Computed values

Crystal, Space group, Case, Theory, Remark, Result
(1 1 0) Ag3La5 surface, P4/mmm, t_film = 8.0 Å, PBEsol, -, surface energy σ 0.84 J m⁻²
Ir2K2TeSe3, Cm, -, HSE06, doubtful: it includes the strain energy of another functional's geometry, energy relative to the composition-weighted average of KIrTe2 and KIrSe2 in their R-3m forms 17.55 meV per atom
SrNiCu2, R-3m, "(10-10) surface, 3.6 Å film", HSE06, -, density of states within about 0.2 eV of the Fermi energy 0.653 states/eV per atom
YNbIr2Sb2, Pmn21, "(010) surface, 9.0 Å film", LDA, -, valence band maximum below the vacuum level 3.33 eV